DFT results

| compound | system | method | result |
|---|---|---|---|
| third transition state in the aqueous cleavage of the Si-N bond of SiF3-NHSiH3 (a cluster model of silicon nitride) by water (helped by F⁻) | 3 further explicit waters, etchant at 1 mol/L, associative path; at this point: 2 H transfers | B3LYP-D4/C-PCM | Si–N distance to the leaving group 1.886 Å; absolute value of the imaginary frequency 1089 cm^-1 |
| the third transition state in the aqueous cleavage of the Si-N bond of Si(NH2)(OH)2-NH2 (a cluster model of silicon nitride) by F⁻ | 3 further explicit waters, etchant at 1 mol/L, associative path; at this point: H transfer | B3LYP-D4/C-PCM | Si–N distance to the leaving group 2.066 Å; absolute value of the imaginary frequency 583 cm^-1 |
| fourth transition state in the aqueous cleavage of the Si-N bond of Si(NHSiH3)3-NH2 (a cluster model of silicon nitride) by HF with H3PO4 | 3 further explicit waters, etchant at 1 mol/L, its parts already together, associative path; at this point: Si-O breaks | B3LYP-D4/C-PCM | Si–N distance to the leaving group 1.938 Å; absolute value of the imaginary frequency 48 cm^-1 |
| fourth transition state in the aqueous cleavage of the Si-N bond of SiF3-N(SiH3)2 (a cluster model of silicon nitride) by NH2O⁻ | 3 further explicit waters, etchant at 1 mol/L, associative path; at this point: Si-O forms | B3LYP-D4/C-PCM | Si–N distance to the leaving group 1.776 Å; absolute value of the imaginary frequency 99 cm^-1; Si···O distance for the bond being formed 2.538 Å; ∠(forming bond, bond to LG) 176 ° |
| gaseous Si(NC4H8)⁺ | singlet, cation of: (pyrrolidino)silicon | ωB97X-D3(BJ) | Si–N distance 1.634 Å |
| second transition state for Si–N bond breaking in aqueous silicon nitride etching by H2O with the aid of H₂SO₄ (cluster model Si(NH₂)₂(OH)-NHSiH₃) | 3 further explicit waters, etchant at 1 mol/L, its parts already together, associative path; at this point: H transfer | B3LYP-D4/C-PCM | Si–N distance to the leaving group 1.715 Å; absolute value of the imaginary frequency 696 cm^-1 |
| the third intermediate in the aqueous cleavage of the Si-N bond of SiF3-N(SiH3)2 (a cluster model of silicon nitride) by F⁻ | 3 further explicit waters, etchant at 1 mol/L, associative path; at this point: adduct | B3LYP-D4/C-PCM | Si–N distance to the leaving group 2.051 Å; new Si–O bond length 1.738 Å; angle of the new bond relative to the bond to the leaving group 90 ° |
| second transition state in the aqueous cleavage of the Si-N bond of SiH2(NH2)-NHSiH3 (a cluster model of hydrogen-rich nitride or polysilazane) by water | 3 further explicit waters, in pure water, associative path; at this point: H transfer | B3LYP-D4/C-PCM | Si–N distance to the leaving group 1.929 Å; absolute value of the imaginary frequency 852 cm^-1 |
| the second intermediate in the aqueous cleavage of the Si-N bond of Si(NH2)3-NHSiH3 (a cluster model of silicon nitride) by water (helped by NH4⁺) | 3 further explicit waters, etchant at 1 mol/L, associative path; at this point: adduct | B3LYP-D4/C-PCM | Si–N distance to the leaving group 1.736 Å; new Si–O bond length 1.659 Å; angle of the new bond relative to the bond to the leaving group 119 ° |
| the first transition state in the aqueous cleavage of the Si-N bond of SiH2(NH2)-NHSiH3 (a cluster model of hydrogen-rich nitride or polysilazane) by OH⁻ | 3 further explicit waters, etchant at 1 mol/L, associative path; at this point: Si-O forms and H transfer | B3LYP-D4/C-PCM | Si–N distance to the leaving group 1.734 Å; absolute value of the imaginary frequency 207 cm^-1; Si···O distance for the bond being formed 2.307 Å; ∠(forming bond, bond to LG) 79 ° |
| gas-phase reaction MoOF4 + Si(NH2)(OSiH3)3 → Mo(OSi(OSiH3)3)(NH2)F4 | second reactant: a molecular model of an amino group on oxide; surface modeled: silicon oxynitride | ωB97X-D3(BJ) | Si···N distance for the cleaved bond in the product 3.51 Å; residual Si···N Mayer bond order in the product after cleavage of that bond 0.00; length of the newly formed Mo–N bond in the product 1.91 Å; Mayer bond order (MBO) of the newly formed Mo–N bond in the product 1.38; length of the newly formed Si–O bond in the product 1.68 Å; Mayer bond order (MBO) of the newly formed Si–O bond in the product 0.95 |
| fifth intermediate in the aqueous cleavage of the Si-N bond of Si(NH2)3-N(CH3)2 (a cluster model of SiCN) by water (helped by H3PO4) | 3 further explicit waters, etchant at 1 mol/L, associative path; at this point: adduct | B3LYP-D4/C-PCM | Si–N distance to the leaving group 2.008 Å; new Si–O bond length 1.664 Å; angle of the new bond relative to the bond to the leaving group 90 ° |
| second transition state in the aqueous cleavage of the Si-N bond of Si(NH2)3-N(SiH3)2 (a cluster model of silicon nitride) by HF with H3PO4 | 3 further explicit waters, etchant at 1 mol/L, its parts already together, associative path; at this point: H transfer | B3LYP-D4/C-PCM | Si–N distance to the leaving group 1.742 Å; absolute value of the imaginary frequency 450 cm^-1 |
| first TS in the aqueous-phase, H₂SO₄-promoted hydrolysis of the Si-N bond of silicon nitride modeled as the cluster SiF₃-NHSiH₃ | 3 further explicit waters, etchant at 1 mol/L, its parts already together, associative path; at this point: Si-O forms | B3LYP-D4/C-PCM | Si–N distance to the leaving group 1.682 Å; absolute value of the imaginary frequency 129 cm^-1; Si···O distance for the bond being formed 2.296 Å; ∠(forming bond, bond to LG) 83 ° |
| first transition state in the aqueous cleavage of the Si-N bond of Si(NH2)2F-NH2 (a cluster model of silicon nitride) by acid hydrolysis with H3O⁺ | 3 further explicit waters, etchant at 1 mol/L, associative path; at this point: Si-O forms | B3LYP-D4/C-PCM | Si–N distance to the leaving group 1.700 Å; absolute value of the imaginary frequency 78 cm^-1; Si···O distance for the bond being formed 2.916 Å; ∠(forming bond, bond to LG) 76 ° |
| first intermediate in the aqueous cleavage of the Si-N bond of Si(NH2)2F-NHSiH3 (a cluster model of silicon nitride) by F⁻ | 4 further explicit waters, etchant at 1 mol/L, associative path; at this point: adduct | B3LYP-D4/C-PCM | Si–N distance to the leaving group 1.764 Å; new Si–O bond length 1.872 Å; angle of the new bond relative to the bond to the leaving group 91 ° |